Q: What does r²SCAN molecular dynamics give for a recoiling P atom in GaP (F-43m) (bonded to 4 Ga, 144-atom cell at 0 K, kicked along [1 0.08 0.09], 55° from pointing at a bonded neighbour, on a line that passes 1.4 Å from the Ga atom 4.3 Å ahead, one trajectory after a recoil of 15.7 eV)?
A: The kinetic energy of the struck atom (at 39.7 fs) is 2.92 eV, the kinetic energy of the struck atom (at 57.13 fs) is 1.24 eV, the kinetic energy of the struck atom (at 89.73 fs) is 0.28 eV, the kinetic energy of the struck atom (at 131.38 fs) is 0.62 eV, the kinetic energy of the struck atom (at 196.56 fs) is 0.80 eV and the kinetic energy of the struck atom (at 289.37 fs) is 0.34 eV.

Q: What does r²SCAN on r²SCAN+rVV10 geometries give for one He atom in Y2Si2O7 in the amorphous state (at one cell's bottleneck, in a ring of 2 Y, 2 Si and 4 O atoms, centred 1.42 Å from the nearest atom of the undisturbed glass, closest contact He to O 2.04 Å) (remark: not checked against measurements; a learned potential made the glass; bonds of the glass change)?
A: The barrier to permeation (highest point of the easiest path through the glass, relative to the free gas) is 1.44 eV and the barrier to diffusion (highest point of the easiest path through the glass, relative to the lowest site) is 1.35 eV.

Task: estimate the G0W0@ωB97X-D3(BJ)//ωB97X-D3(BJ) result for gaseous SOCl (name: chlorooxosulfur) (remark: not checked against measurements).
Answer: binding energy of occupied level 1 (counted from the highest, with levels of like energy grouped) 9.9 eV, binding energy of occupied level 2 (counted from the highest, with levels of like energy grouped) 11.9 eV, binding energy of occupied level 3 (counted from the highest, with levels of like energy grouped) 12.3 eV, binding energy of occupied level 4 (counted from the highest, with levels of like energy grouped) 12.4 eV, binding energy of occupied level 5 (counted from the highest, with levels of like energy grouped) 12.6 eV and binding energy of occupied level 6 (counted from the highest, with levels of like energy grouped) 13.1 eV

Q: What does LC-ωPBE-D3(BJ)/SMD//B3LYP-D4 give for the aqueous cleavage of the Si-O bond of Si(CH3)2-O in the ring Si(CH3)2O(SiH2O)3 (a cluster model of a low-k organosilicate) by water (microsolvated by 3 additional waters, in pure water, direct adduct-free channel) (remark: this method missed its lab check)?
A: The Gibbs energy of the reactant complex relative to the separated reactants (25 °C) is 24.9 kJ/mol, the Gibbs energy of the transition state relative to the separated reactants (Si-O forms, Si-O breaks and 4 H transfers, 25 °C) is 128.5 kJ/mol and the Gibbs energy of the product complex relative to the separated reactants (25 °C) is 31.1 kJ/mol.